First-principles data

- KHgSbTe3 (Pmn21, #31): r²SCAN computed least direct gap 1.22 eV
- Na3AgAu2Se3 (Pnma): r2SCANh computed least direct gap 2.47 eV, computed band gap with spin-orbit coupling 2.22 eV, density 5.73 g/cm³, energy above competing phases 5 meV/atom
- MgSnP2 (I-42d, #122): HSE06 computed least direct gap 2.10 eV
- In2Se2S (P61, #169): HSE06 computed least direct gap 2.11 eV